DFT results

[HSE] c-elemental silicon, Sc at an interstitial site (Sc_i), charge +1, spin 1, about C3v symmetry, nucleus: Sc with 10 Si at 2.50 to 2.82 Å, part of the defect and with the most spin (remark: transition-metal guests' couplings missed their lab check; the ground state is unsure; the orbital term is left out, and may be large): Fermi contact hyperfine coupling of ⁴⁵Sc = -16.6 MHz, axial anisotropic part b of the scandium-45 hyperfine tensor (A∥ = a + 2b) = -3.98 MHz